When brucite Mg(OH)2 (P-3m1) is calculated with the Bethe-Salpeter equation (on r2SCAN's bands), the total oscillator strength of the first bright excitonic transition is 5.47 per nm³, the ΔE_ST is 195.7 meV, the oscillator strength f of the lowest-energy bright exciton, maximized over light polarization is 8.2 per nm³, the Bethe-Salpeter binding energy E_b of the first singlet exciton is 0.906 eV and the energy separation from S_1 to the first bright excitonic state is 0.000 meV.

When Cd(BH4)2 (cadmium borohydride) (P-4n2) is calculated with r2SCAN, the crystallographic density D_x is 2.33 g cm⁻³, the E_hull (compound itself excluded from the hull) is 23 meV/atom and the cohesion energy is 2.97 eV per atom.

When ZnPtGe (P42/mmc) is calculated with linear response in r2SCAN, the r2SCAN electron-phonon coupling strength is 0.96.

When Ag5Pd4Pr (P4/mmm) is calculated with phonons alone in PBEsol, at 300 K, the electron mean free path at room temperature is 24.2 nm.

When Ra2P2S6 (R-3m) is calculated with G₀W₀@r2SCAN (with r2SCAN's spin-orbit coupling added), the theoretical minimum direct band gap (G0W0+SOC) is 4.12 eV and the theoretical ΔE_g (direct minus fundamental, SOC-corrected G0W0) is 0.03 eV.

We ran r2SCAN, from the optical spectrum on NiYbH3 (Pm-3m) (wavelength: 633, thickness: 10) and found that its free-carrier plasma frequency ω_p is 3.90 eV.

We ran r2SCAN on Os2ThGe2 (P4/nmm) and found that its net spin moment is 0.00 μ_B/atom.

We ran r2SCAN with the coupling to phonons on PdCaGeSi2 (I4mm) and found that its electronic heat capacity coefficient γ_el (r2SCAN functional) is 6.16 mJ/(mol K²).

We ran r2SCAN+rVV10 on CdSrNa2Sb2 (Pmc21) and found that its crystallographic density D_x is 4.66 g cm⁻³, its E_hull (compound itself excluded from the hull) is -31 meV/atom and its cohesion energy is 2.62 eV per atom.

When MoTc2B4C (P3m1) is calculated with r2SCAN, the net spin moment is 0.00 μ_B/atom.

We ran r2SCAN on Al11Tc2W2 (P-1) and found that its formation energy is -0.34 eV per atom.

We ran the Bethe-Salpeter equation (on r2SCAN's bands) on rhombohedral BaTiO3 (R3m) and found that its Bethe-Salpeter binding energy E_b of the first singlet exciton is 0.361 eV, its energy separation from S_1 to the first bright excitonic state is 35 meV, its energy of the first non-dark singlet exciton relative to the lowest singlet is 35 meV, its total oscillator strength of the first bright excitonic transition is 1.50 per nm³, its oscillator strength f of the lowest-energy bright exciton, maximized over light polarization is 2.2 per nm³ and its ΔE_ST is 44.8 meV.